DFT results

crystal & space group & system & functional & remark & peak thermoelectric power factor per relaxation time at 300 K [×10¹⁰ W/(m K² s)] & peak thermoelectric power factor per relaxation time at 600 K [×10¹⁰ W/(m K² s)] & peak thermoelectric power factor per relaxation time at 900 K [×10¹⁰ W/(m K² s)] \\
\hline
SrV$_{2}$O$_{6}$ & C2/c & hole transport & r2SCAN with spin–orbit coupling & The holes are so heavy that they may hop rather than move in bands, which the calculation assumes & 8.1 & 8.7 & 9.7 \\